Computed values

When Sn4CGe3 in No. 156 (+1.8% [0001]/[1-100] shear strain) is calculated with GFN1-xTB (tight binding), the E_strained − E_unstrained is 0.306 meV per atom and the shear stress is 0.229 GPa. When Zr2WRu3Si3 in Amm2 (+1.5% biaxial strain in the (001) plane) is calculated with MACE-MPA-0 (machine-learned potential), the E_strained − E_unstrained is 5.847 meV per atom and the ⟨σ∥⟩ (tension positive) is 3.896 GPa.